Computed values

With r2SCAN shifted to the HSE06 gap, we obtain for Ba2ZnTeO6 in Fm-3m a linear absorption coefficient (direct transitions, 589 nm) of 0.00 per μm and a theoretical maximum power conversion efficiency of a 0.5 μm thick solar cell from direct absorption of 2.6 %. With r2SCAN shifted to the HSE06 gap, we obtain for K2CuRhCl6 in Fm-3m a linear absorption coefficient (direct transitions, 589 nm) of 0.00 per μm and a theoretical maximum power conversion efficiency of a 0.5 μm thick solar cell from direct absorption of 8.9 %. With r2SCAN shifted to the HSE06 gap, we obtain for K4HgNp3O12 in Im-3m a linear absorption coefficient (direct transitions, 589 nm) of 0.00 per μm and a theoretical maximum power conversion efficiency of a 0.5 μm thick solar cell from direct absorption of 2.2 %. Calculations on TiTcIrSn in F-43m with r2SCAN shifted to the HSE06 gap yield a linear absorption coefficient (direct transitions, 589 nm) of 21 per μm and a theoretical maximum power conversion efficiency of a 0.5 μm thick solar cell from direct absorption of 23.3 %. Calculations on LiGaCr4S8 in F-43m with r2SCAN shifted to the HSE06 gap yield a linear absorption coefficient (direct transitions, 589 nm) of 0.00 per μm and a theoretical maximum power conversion efficiency of a 0.5 μm thick solar cell from direct absorption of 16.3 %. With r2SCAN+rVV10 shifted to the HSE06 gap, we obtain for Rb2PaUSe6 in Fm-3m a linear absorption coefficient (direct transitions, 589 nm) of 25 per μm and a theoretical maximum power conversion efficiency of a 0.5 μm thick solar cell from direct absorption of 31.1 %. Calculations on Ba4CeV3O12 in Im-3m with r2SCAN+U shifted to the HSE06 gap yield a linear absorption coefficient (direct transitions, 589 nm) of 0.00 per μm and a theoretical maximum power conversion efficiency of a 0.5 μm thick solar cell from direct absorption of 13.1 %. Calculations on Cs2ScInI6 in Fm-3m with r2SCAN+rVV10 shifted to the HSE06 gap yield a linear absorption coefficient (direct transitions, 589 nm) of 0.00 per μm and a theoretical maximum power conversion efficiency of a 0.5 μm thick solar cell from direct absorption of 8.0 %. With r2SCAN+rVV10 shifted to the HSE06 gap, we obtain for Cd3BeSe4 in P-43m a linear absorption coefficient (direct transitions, 589 nm) of 0.00 per μm and a theoretical maximum power conversion efficiency of a 0.5 μm thick solar cell from direct absorption of 19.3 %. Calculations on HfRuZn4 in F-43m with r2SCAN shifted to the HSE06 gap yield a linear absorption coefficient (direct transitions, 589 nm) of 37 per μm and a theoretical maximum power conversion efficiency of a 0.5 μm thick solar cell from direct absorption of 20.1 %. Calculations on Rb2PbPdBr6 in Fm-3m with r2SCAN+rVV10 shifted to the HSE06 gap yield a linear absorption coefficient (direct transitions, 589 nm) of 40 per μm and a theoretical maximum power conversion efficiency of a 0.5 μm thick solar cell from direct absorption of 29.2 %. Calculations on CsK2As in Fm-3m with r2SCAN+rVV10 shifted to the HSE06 gap yield a linear absorption coefficient (direct transitions, 589 nm) of 11 per μm and a theoretical maximum power conversion efficiency of a 0.5 μm thick solar cell from direct absorption of 26.9 %. Calculations on sulvanite Cu3NbSe4 in P-43m with r2SCAN shifted to the HSE06 gap yield a linear absorption coefficient (direct transitions, 589 nm) of 0.00 per μm and a theoretical maximum power conversion efficiency of a 0.5 μm thick solar cell from direct absorption of 5.6 %. Calculations on Sr2AgAs in Fm-3m with r2SCAN+rVV10 shifted to the HSE06 gap yield a linear absorption coefficient (direct transitions, 589 nm) of 28 per μm and a theoretical maximum power conversion efficiency of a 0.5 μm thick solar cell from direct absorption of 2.6 %. With r2SCAN+U+rVV10 shifted to the HSE06 gap, we obtain for Tl6VBr8 in Fm-3m a linear absorption coefficient (direct transitions, 589 nm) of 0.00 per μm and a theoretical maximum power conversion efficiency of a 0.5 μm thick solar cell from direct absorption of 4.7 %. With r2SCAN+rVV10 shifted to the HSE06 gap, we obtain for Ba4P2S in Fd-3m a linear absorption coefficient (direct transitions, 589 nm) of 0.54 per μm and a theoretical maximum power conversion efficiency of a 0.5 μm thick solar cell from direct absorption of 18.1 %. With r2SCAN shifted to the HSE06 gap, we obtain for Cs2PdCdH6 in Fm-3m a linear absorption coefficient (direct transitions, 589 nm) of 12 per μm and a theoretical maximum power conversion efficiency of a 0.5 μm thick solar cell from direct absorption of 23.1 %. Calculations on NiPt2S4 in Fd-3m with r2SCAN shifted to the HSE06 gap yield a linear absorption coefficient (direct transitions, 589 nm) of 78 per μm and a theoretical maximum power conversion efficiency of a 0.5 μm thick solar cell from direct absorption of 9.7 %. With r2SCAN+rVV10 shifted to the HSE06 gap, we obtain for vacancy-ordered double perovskite cesium hexabromoplatinate in Fm-3m a linear absorption coefficient (direct transitions, 589 nm) of 0.00 per μm and a theoretical maximum power conversion efficiency of a 0.5 μm thick solar cell from direct absorption of 6.4 %. Calculations on sulvanite-type copper tantalum selenide with r2SCAN shifted to the HSE06 gap yield a linear absorption coefficient (direct transitions, 589 nm) of 0.00 per μm and a theoretical maximum power conversion efficiency of a 0.5 μm thick solar cell from direct absorption of 3.3 %. Calculations on BaMgNiH4 in P213 with r2SCAN shifted to the HSE06 gap yield a linear absorption coefficient (direct transitions, 589 nm) of 0.00 per μm and a theoretical maximum power conversion efficiency of a 0.5 μm thick solar cell from direct absorption of 8.9 %. Calculations on La3Ag3Sb4 in I-43d with r2SCAN+rVV10 shifted to the HSE06 gap yield a linear absorption coefficient (direct transitions, 589 nm) of 62 per μm and a theoretical maximum power conversion efficiency of a 0.5 μm thick solar cell from direct absorption of 23.0 %. With r2SCAN shifted to the HSE06 gap+SOC, we obtain for K2TlNpO6 in Fm-3m a linear absorption coefficient (direct transitions, 589 nm) of 0.00 per μm and a theoretical maximum power conversion efficiency of a 0.5 μm thick solar cell from direct absorption of 10.2 %. Calculations on ZnAl2Se4 (zinc aluminum selenide) in Fd-3m with r2SCAN shifted to the HSE06 gap yield a linear absorption coefficient (direct transitions, 589 nm) of 0.00 per μm and a theoretical maximum power conversion efficiency of a 0.5 μm thick solar cell from direct absorption of 9.7 %. With r2SCAN shifted to the HSE06 gap, we obtain for Sr6AmO8 in Fm-3m a linear absorption coefficient (direct transitions, 589 nm) of 0.00 per μm and a theoretical maximum power conversion efficiency of a 0.5 μm thick solar cell from direct absorption of 5.6 %. Calculations on Cu6MoO8 in Pm-3 with r2SCAN+U shifted to the HSE06 gap yield a linear absorption coefficient (direct transitions, 589 nm) of 0.00 per μm and a theoretical maximum power conversion efficiency of a 0.5 μm thick solar cell from direct absorption of 6.8 %. With r2SCAN shifted to the HSE06 gap, we obtain for TiNiIrGa in F-43m a linear absorption coefficient (direct transitions, 589 nm) of 37 per μm and a theoretical maximum power conversion efficiency of a 0.5 μm thick solar cell from direct absorption of 26.8 %. Calculations on Ba2NiPuO6 in Fm-3m with r2SCAN+U shifted to the HSE06 gap yield a linear absorption coefficient (direct transitions, 589 nm) of 0.00 per μm and a theoretical maximum power conversion efficiency of a 0.5 μm thick solar cell from direct absorption of 6.1 %. With r2SCAN shifted to the HSE06 gap, we obtain for Sn2Nb2O7 in Fd-3m a linear absorption coefficient (direct transitions, 589 nm) of 39 per μm and a theoretical maximum power conversion efficiency of a 0.5 μm thick solar cell from direct absorption of 22.9 %. Calculations on Cs2NaAmBr6 in Fm-3m with r2SCAN+rVV10 shifted to the HSE06 gap yield a linear absorption coefficient (direct transitions, 589 nm) of 0.00 per μm and a theoretical maximum power conversion efficiency of a 0.5 μm thick solar cell from direct absorption of 5.3 %. Calculations on ZrIrBi in F-43m with r2SCAN shifted to the HSE06 gap yield a linear absorption coefficient (direct transitions, 589 nm) of 11 per μm and a theoretical maximum power conversion efficiency of a 0.5 μm thick solar cell from direct absorption of 28.1 %. Calculations on In4AsP3 in P-43m with r2SCAN+rVV10 shifted to the HSE06 gap yield a linear absorption coefficient (direct transitions, 589 nm) of 6.0 per μm and a theoretical maximum power conversion efficiency of a 0.5 μm thick solar cell from direct absorption of 30.9 %.